Computed values

[GFN1-xTB (tight binding)] Si5C3 in R3m, no. 160, at 2 GPa (remark: doubtful: it relaxed to a cell whose proportions differ from the given one's by over 8%): volume = 13.1 Å^3/atom
[PET-MAD-S 1.6 (machine-learned potential)] Ta4WHf2C7 (tantalum tungsten hafnium carbide) in Cm, no. 8: volume = 11.3 Å^3/atom